Formula & Symmetry & Method & Result \\
\hline
Sr4MgIn & No. 123 & r2SCAN & total magnetic moment per atom 0.11 μB per atom \\
Mg3RhIn3 & No. 194 & r2SCAN & B_0 54 GPa \\
C7H5IO & No. 19 & r2SCAN+rVV10 & computed direct gap E_g,dir with spin-orbit coupling included 2.51 eV \\
hafnium oxide phosphate & No. 64 & r2SCAN & B_0 169 GPa \\
Zr3Cu4Sn2 & No. 189 & r2SCAN & unscreened plasma frequency 1.63 eV; root-mean-square Fermi velocity 1.99 ×10⁵ m/s; ρ_0λ product 42.5 ×10⁻¹⁶ Ω m²; minimum plasma energy ħω_p 1.44 eV; largest principal plasma frequency 1.95 eV; ρ × λ (best axis) 30.4 ×10⁻¹⁶ Ω m² \\
ZrGeF6 & Cmme & r2SCAN+rVV10 & first-neighbor distance r(Ge–F) 2.05 Å; first-neighbor distance r(Zr–F) 2.07 Å \\
CuNiMnS4 & No. 74 & r2SCAN & local magnetic moment on Ni -0.81 Bohr magnetons; local magnetic moment on Mn 2.86 Bohr magnetons \\
BaCaPtAl & No. 160 & r2SCAN+rVV10 & real part of the dielectric function at 633 nm -8.7; ε_2 at 633 nm 9.1 \\
copper(II) tantalate & No. 44 & r2SCAN & Cu spin moment magnitude (with SOC) 0.66 Bohr magnetons \\
Tl5Br4F & I4/mmm & r2SCAN+rVV10 & first-neighbor distance r(Tl–F) 2.65 Å; first-neighbor distance r(Tl–Br) 3.22 Å \\
AgMnPdO4 & Imma & HSE06 & computed band gap 1.41 eV \\
Nb6BiSb & No. 200 & r2SCAN & interband part of Im ε(ω) at a photon energy of 0.5 eV 95; interband part of Im ε(ω) at a photon energy of 0.75 eV 56; interband part of Im ε(ω) at a photon energy of 1 eV 41; interband part of Im ε(ω) at a photon energy of 1.25 eV 37; interband part of Im ε(ω) at a photon energy of 1.5 eV 40; interband part of Im ε(ω) at a photon energy of 2 eV 29 \\
CaNiPaS4 & P21/m & r2SCAN & average interband ε₂ between 800 and 2500 nm 8.1 \\
Pb2CrTaO6 & Fm-3m & r2SCAN+U & electron DOS mass m_de 0.53 m0; 300 K effective density of conduction-band states N_C 9.8e+18 per cm³; energy separation to the next conduction band of the same spin 0.01 eV; hole effective mass m_h* 3.6 m0; density-of-states mass m_d* for holes 5.7 m0; N_v at 300 K 3.4e+20 per cm³ \\
RbAsBrF3 & No. 2 & r2SCAN shifted to the HSE06 gap & optical absorption edge at 1 μm⁻¹ (direct transitions only) 5.25 eV; computed absorption onset relative to the band gap 0.07 eV; optical absorption edge at 10 μm⁻¹ (direct transitions only) 5.36 eV; linear absorption coefficient (direct transitions, 589 nm) 0.00 per μm; ideal solar conversion efficiency of a 0.5 micron thick PV cell without phonon-assisted absorption 0.0 % \\
Ag3Mg2RuO6 & C2/m & r2SCAN & electron DOS mass m_de 3.4 m0; 300 K effective density of conduction-band states N_C 1.6e+20 per cm³; energy separation to the next conduction band of the same spin 0.02 eV; hole effective mass m_h* 2.0 m0; density-of-states mass m_d* for holes 3.1 m0; N_v at 300 K 1.3e+20 per cm³ \\